DFT results

compound; system; method; remark; result
C2H6* dissociation to C2H5* and H* on the Mo/N termination of β-Mo2N(001); -; harmonic transition-state theory on RPBE//rev-vdW-DF2; -; "base-10 logarithm of the per-site reverse rate constant in s⁻¹ at 300 °C and unit coverages 6.7; base-10 logarithm of the reactive sticking coefficient at 300 °C -12.4"
reaction Al(CH3)2* + CuCl* → Al(CH3)2Cl* + Cu* on Cu(111); -; harmonic transition-state theory on optB88-vdW//rev-vdW-DF2; "the same calculation in rev-vdW-DF2 missed its lab check on barriers; the path may rise further; only an estimate, as no saddle converged"; base-10 logarithm of the per-site reverse rate constant in s⁻¹ at 300 °C and unit coverages 12.3
dissociation of adsorbed SiI3 into adsorbed SiI2 and an adsorbed I atom on Si-terminated MnP-type RhSi(011) (axes b < a < c); -; harmonic transition-state theory on r2SCAN+rVV10//rev-vdW-DF2; "the same calculation in rev-vdW-DF2 missed its lab check on barriers; no saddle, as the path falls straight to the products; a reactant or product has no intact minimum"; base-10 logarithm of the per-site reverse rate constant in s⁻¹ at 300 °C and unit coverages 7.1
the reaction Co(C2H4)Cl* → CoCl* + C2H4* on Al/Co-terminated CoAl(110); -; harmonic transition-state theory on r2SCAN+rVV10//rev-vdW-DF2; "the same calculation in rev-vdW-DF2 missed its lab check on barriers; the energy of spin polarization is rev-vdW-DF2's; the program warned about an electronic state; may be too high, as its change with spin is borrowed; the slab's lower magnetic state isn't used"; base-10 logarithm of the per-site reverse rate constant in s⁻¹ at 300 °C and unit coverages 5.8
*SiClCH3 → *SiCH3 + *Cl on t-MoSi2(112) (tetragonal phase, Si-terminated); -; harmonic transition-state theory on optB88-vdW//rev-vdW-DF2; "the same calculation in rev-vdW-DF2 missed its lab check on barriers; the surface itself rearranges"; base-10 logarithm of the per-site reverse rate constant in s⁻¹ at 300 °C and unit coverages 7.4
breakdown of RuH(PF3) already adsorbed on ruthenium (0001) into RuH* and PF3*; -; harmonic transition-state theory on r2SCAN+rVV10//rev-vdW-DF2; "the same calculation in rev-vdW-DF2 missed its lab check on barriers; the barrier may be far too high, as the path may not begin at the reactant's lowest pose; the path may not begin at the reactant's pose; the saddle is mainly another motion than the bond's breaking"; base-10 logarithm of the per-site reverse rate constant in s⁻¹ at 300 °C and unit coverages 7.8
Langmuir–Hinshelwood step TaI* + H* → Ta* + HI* on Al-terminated Al3Ta(110); -; harmonic transition-state theory on r2SCAN+rVV10//rev-vdW-DF2; the same calculation in rev-vdW-DF2 missed its lab check on barriers; base-10 logarithm of the per-site reverse rate constant in s⁻¹ at 300 °C and unit coverages 12.8
elementary step Ir(cyclo[C(CH2)CHCHCHCH])(CHD)* → Ir(CHD)* + cyclo[C(CH2)CHCHCHCH]* over Ir(211); chd: 1,3-cyclohexadiene; harmonic transition-state theory on rev-vdW-DF2; "this method missed its lab check on barriers; an earlier saddle may be higher"; base-10 logarithm of the per-site reverse rate constant in s⁻¹ at 300 °C and unit coverages 5.2
surface reaction H2(ad) → 2 H(ad) on Rh(111) with coadsorbed acetylacetonate (acac) at 1.3 nm⁻²; 1.57 nm² cell, acac: acetylacetonate; harmonic transition-state theory on r2SCAN+rVV10//rev-vdW-DF2; "the same calculation in rev-vdW-DF2 missed its lab check on clean surfaces' barriers; the slab's lower magnetic state isn't used"; "base-10 logarithm of the per-site reverse rate constant in s⁻¹ at 300 °C and unit coverages 8.2; decadic logarithm of the reactive sticking coefficient at 300 °C in the absence of blocking by the layer 0.0"
Al(CH3)3Br* + ScBr2* → Al(CH3)2Br* + Sc(CH3)Br2* step on the (111) surface of Al3Sc with mixed Al/Sc termination; -; harmonic transition-state theory on RPBE//rev-vdW-DF2; "the saddle is only one stage's, and another may be higher; DFT didn't follow the whole path"; base-10 logarithm of the per-site reverse rate constant in s⁻¹ at 300 °C and unit coverages 6.2
reaction CH2CHC(O)CHCHCHC* + O* → CH2CHC(O)CHCCHC* + OH* on the Ni(111) surface; -; harmonic transition-state theory on rev-vdW-DF2; this method missed its lab check on barriers; base-10 logarithm of the per-site reverse rate constant in s⁻¹ at 300 °C and unit coverages 4.3
Ta(CH3)3Cl2(a) + H(a) → Ta(CH3)2Cl2(a) + CH4(a) on TaSi2(10-12) (Si-terminated); -; harmonic transition-state theory on rev-vdW-DF2; "this method missed its lab check on barriers; the surface itself rearranges"; base-10 logarithm of the per-site reverse rate constant in s⁻¹ at 300 °C and unit coverages -3.4
reaction between adsorbed Al(CH3CH(CH2)CH3)3Cl and adsorbed RuCl3 that yields adsorbed Al(CH3CH(CH2)CH3)2Cl and adsorbed Ru(CH3CH(CH2)CH3)Cl3 on the Al-terminated (100) surface of RuAl; -; harmonic transition-state theory on rev-vdW-DF2; "this method missed its lab check on barriers; the barrier may be far too high, as the path may not begin at the reactant's lowest pose; only an estimate, as no saddle converged"; base-10 logarithm of the per-site reverse rate constant in s⁻¹ at 300 °C and unit coverages -1.9
reaction Al(acac)I2* → Al(acac)I* + I* on Al-terminated θ-CuAl2(001); acac: acetylacetonate; harmonic transition-state theory on rev-vdW-DF2; "this method missed its lab check on barriers; the surface itself rearranges"; base-10 logarithm of the per-site reverse rate constant in s⁻¹ at 300 °C and unit coverages 10.1
*SiFI3 → *SiFI2 + *I on t-WSi2(112) (tetragonal phase, Si-terminated); -; harmonic transition-state theory on r2SCAN+rVV10//rev-vdW-DF2; "the same calculation in rev-vdW-DF2 missed its lab check on barriers; the surface itself rearranges; the saddle is mainly another motion than the bond's breaking"; base-10 logarithm of the per-site reverse rate constant in s⁻¹ at 300 °C and unit coverages -7.1
SiI(ads) → I(ads) + Si(ads) on IrSi(011) (Si termination, cell axes b < a < c); -; harmonic transition-state theory on r2SCAN+rVV10//rev-vdW-DF2; the same calculation in rev-vdW-DF2 missed its lab check on barriers; base-10 logarithm of the per-site reverse rate constant in s⁻¹ at 300 °C and unit coverages 10.0
the reaction HCl* → Cl* + H* on Hf/N-terminated HfN(100); -; harmonic transition-state theory on RPBE//rev-vdW-DF2; "the program warned about an electronic state; probably too high; no saddle, as the path falls straight to the products; a reactant or product has no intact minimum"; base-10 logarithm of the per-site reverse rate constant in s⁻¹ at 300 °C and unit coverages -9.2
the reaction SiHF* → SiF* + H* on Si-terminated NbSi2(10-12); -; harmonic transition-state theory on RPBE//rev-vdW-DF2; -; base-10 logarithm of the per-site reverse rate constant in s⁻¹ at 300 °C and unit coverages 8.9
breakdown of CoH(PF3) already adsorbed on cobalt (0001) into CoH* and PF3*; -; harmonic transition-state theory on optB88-vdW//rev-vdW-DF2; the same calculation in rev-vdW-DF2 missed its lab check on barriers; base-10 logarithm of the per-site reverse rate constant in s⁻¹ at 300 °C and unit coverages 9.1
reaction MoH((CH3)3CN)2Cl* + H* → Mo((CH3)3CN)2Cl* + H2* on Mo(110); -; harmonic transition-state theory on r2SCAN+rVV10//rev-vdW-DF2; "the same calculation in rev-vdW-DF2 missed its lab check on barriers; probably too high; only an estimate, as no saddle converged; further bonds break past the saddle"; base-10 logarithm of the per-site reverse rate constant in s⁻¹ at 300 °C and unit coverages 13.1
the reaction Ti(CH3CH(CH3)OH)(CH3CH(CH3)O)(NH)* → Ti(CH3CH(CH3)O)(NH)* + CH3CH(CH3)OH* on N/Ti-terminated TiN(100); -; harmonic transition-state theory on r2SCAN+rVV10//rev-vdW-DF2; "the same calculation in rev-vdW-DF2 missed its lab check on barriers; a lower minimum than the products' lies just after the saddle"; base-10 logarithm of the per-site reverse rate constant in s⁻¹ at 300 °C and unit coverages 11.6
splitting of Si3H8* into SiH3SiH2* and SiH3* on the C54-TiSi2(111) surface with silicon as the outermost layer; -; harmonic transition-state theory on RPBE//rev-vdW-DF2; "an earlier saddle may be higher; it probably has a faster way to split"; "base-10 logarithm of the per-site reverse rate constant in s⁻¹ at 300 °C and unit coverages 5.4; base-10 logarithm of the reactive sticking coefficient at 300 °C -12.2"
scission of surface-bound Ni(CH2CHCH2)2 into surface-bound Ni(CH2CHCH2) and CH2CHCH2 on the Al/Ni termination of NiAl(110); -; harmonic transition-state theory on RPBE//rev-vdW-DF2; -; "base-10 logarithm of the per-site reverse rate constant in s⁻¹ at 300 °C and unit coverages 6.1; base-10 logarithm of the reactive sticking coefficient at 300 °C -9.8"
dechlorination step TiCpCl3* + Al(CH3)2* → TiCpCl2* + Al(CH3)2Cl* on the Al termination of Al3Ti(110); -; harmonic transition-state theory on RPBE//rev-vdW-DF2; "an adsorbate has partly split; further bonds break past the saddle"; base-10 logarithm of the per-site reverse rate constant in s⁻¹ at 300 °C and unit coverages 4.2